| compound | space group | system | functional | theoretical band gap [eV] | experiment |
|---|---|---|---|---|---|
| InCuPtHf | F-43m, cubic | - | MS1 | 0.00 | - |
| Ag4AuCu | C2/m, monoclinic | - | HISS | 0.00 | - |
| BSe | R-3m | - | r2SCAN+D3(BJ) | 2.07 | - |
| Sn2TlRbCl6 | R3, rhombohedral | on the lattice of RbTlPb2Cl6 | DD-RSH-CAM+SOC | 3.41 | - |
| AlPt2Ti2Sb | I-42d, tetragonal | - | DFT (PBEsol) | 0.77 | - |
| Ag3Zn2Al | Cmmm | - | SG4 | 0.00 | - |
| Ge2STe | R3m, rhombohedral | - | r2SCAN0 | 1.49 | - |
| Pb3Ge5 | Amm2, orthorhombic | +2.25% biaxial strain in the (010) plane | WC | 0.00 | - |
| InRhTiMg | F-43m, cubic | - | DD-r2SCANH | 0.77 | - |
| MnIrCaSi2 | I-4m2, tetragonal | - | r2SCAN+rVV10 | 0.00 | - |
| Sn2CdPbSe4 | C2/m, monoclinic | - | DFT (PBEsol) | 0.19 | - |
| Sn2Ni5Au | I4/mmm, tetragonal | - | HSE06 hybrid DFT | 0.00 | - |
| Ag2CdGeS2Se2 | Fmm2 | - | HSE06 hybrid DFT | 1.18 | - |
| BAl4As4Sb | Imm2, orthorhombic | - | GW (G0W0 from r2SCAN) | 1.28 | - |
| Sn2LiI5 | C2, monoclinic | - | HSE12s+SOC | 1.53 | - |
| SrSb2SnO6 | R3, rhombohedral | +3% uniaxial strain along [0001] | HSE12 | 4.68 | - |
| SnRh2Ba | R-3m, rhombohedral | - | PBEsol+DMFT | 0.00 | - |
| HfCdO3 | R-3, rhombohedral | on the lattice of MgHfO3 | HSE06 hybrid DFT | 5.28 | - |
| Zn2Sr2Sb2O | P63/mmc, hexagonal | - | mTASK | 1.55 | - |
| W2TaB6 | R-3m, rhombohedral | -0.5% uniaxial strain along [11-20] | mBEEF | 0.00 | - |
| Cu3Ag | I4/mmm | on the lattice of Pd3Ag | WC | 0.00 | - |
| monoclinic HfO2 | P21/c | - | RS-DDH | 6.12 | band gap 5.7 eV (monoclinic) |
| CdMg2O3 | Immm, orthorhombic | - | HSE06 hybrid DFT | 3.27 | - |
| BiLi2Rb4Sb | Amm2, orthorhombic | -3% uniaxial strain along [001] | evGW0@PBEsol | 1.24 | - |